Simulation summary

Formula & Functional & Remark & Surface energy σ [J/m²] \\
\hline
K2NiF4-type Ba$_2$SnO$_4$(001) slab & r2SCAN+rVV10 & - & 0.70 \\
FeB-type LaCu(102) slab & r2SCAN & perhaps lowered by a distortion & 0.95 \\